[transition-state theory on r2SCAN+rVV10 (no better than guessing on published processes)] adsorbate-free Mo(110) paired with beta-Si3N4(0001) having 6.0 OH and 6.0 NH per square nanometre, initial uptake of Mo(CO)6 with no inhibitor, precursor pressure of 10 Pa (remark: this method missed its lab check on sticking probabilities; first steps on ideal surfaces, not a film's selectivity; the slab has a lower form; this approach missed its lab check on selectivity; uptake on Mo(110) may be too high): base-10 logarithm of the Mo(110)-to-hydroxylated-Si3N4 uptake rate ratio at 150 °C = 15.2, base-10 logarithm of the Mo(110)-to-hydroxylated-Si3N4 uptake rate ratio at 250 °C = 13.1, base-10 logarithm of the Mo(110)-to-hydroxylated-Si3N4 uptake rate ratio at 350 °C = 11.6